Calculated properties

| compound | symmetry | system | method | result |
|---|---|---|---|---|
| CaBi$_2$O$_5$ (calcium bismuth oxide) | Cmcm | conduction-band electrons | HSE06+SOC | absolute Seebeck coefficient S(T = 300 K) at doping level N = 1e+18 cm⁻³ -1 μV K⁻¹; absolute Seebeck coefficient S(T = 300 K) at doping level N = 1e+19 cm⁻³ -1 μV K⁻¹; absolute Seebeck coefficient S(T = 300 K) at doping level N = 1e+20 cm⁻³ -1 μV K⁻¹ |
| BaMg2Sn2 | P4/nmm | electrons | HSE06+SOC | absolute Seebeck coefficient S(T = 300 K) at doping level N = 1e+18 cm⁻³ 3 μV K⁻¹; absolute Seebeck coefficient S(T = 300 K) at doping level N = 1e+19 cm⁻³ 3 μV K⁻¹; absolute Seebeck coefficient S(T = 300 K) at doping level N = 1e+21 cm⁻³ -2 μV K⁻¹ |
| Zn2Ni3O8 | C2/m | holes | HSE06+SOC | absolute Seebeck coefficient S(T = 300 K) at doping level N = 1e+18 cm⁻³ 737 μV K⁻¹; absolute Seebeck coefficient S(T = 300 K) at doping level N = 1e+19 cm⁻³ 538 μV K⁻¹; absolute Seebeck coefficient S(T = 300 K) at doping level N = 1e+20 cm⁻³ 341 μV K⁻¹; absolute Seebeck coefficient S(T = 300 K) at doping level N = 1e+21 cm⁻³ 152 μV K⁻¹ |
| Ga$_4$CdAs$_4$S | R3m | hole-type charge carriers | HSE06+SOC | absolute Seebeck coefficient S(T = 300 K) at doping level N = 1e+21 cm⁻³ 35 μV K⁻¹ |